Computed values

compound	theory	remark	result
cubic Al(111)/tetragonal AgAlTe2(110)	r2SCAN+rVV10	this method failed a lab check: work of separation	separation work 0.629 J/m2
cubic Na(100)/tetragonal Gd2BiO2(001)	r2SCAN+rVV10	-	separation work 1.43 J/m2; smallest cross-interface atomic separation 3.21 Å; work function difference (Na minus Gd2BiO2) -2.46 eV